Calculated properties

Q: What does r2SCAN give for a Zn atom (bonded to 5 O; 3.38 Å from the defect) at an O vacancy holding one H (charge +1; as H on metal; the missing O was bonded to 4 In; nearest metals In at 2.0 Å, In at 2.3 Å, In at 2.5 Å, In at 2.9 Å and Zn at 3.4 Å) in amorphous indium-zinc oxide (5:1 In:Zn) (remark: not checked against measurements; a learned potential made the glass; without the cell's charged background, about 0.2 eV higher per unit of positive charge; with the core hole its sign may differ)?
A: The initial-state Zn 1s binding-energy shift (relative to its element's mean in the defect-free film) is -0.36 eV and the initial-state Zn 1s binding-energy shift (relative to the same atom without the defect) is 0.21 eV.

Task: estimate the binary-encounter-Bethe (BEB) theory on G0W0 levels//ωB97X-D3(BJ) result for gaseous FeF2(CO) (name: carbonyldifluoroiron) (remark: not checked against measurements).
Answer: peak total electron-impact ionization cross section 8.84 Å² and electron energy at the peak of the ionization cross section 112 eV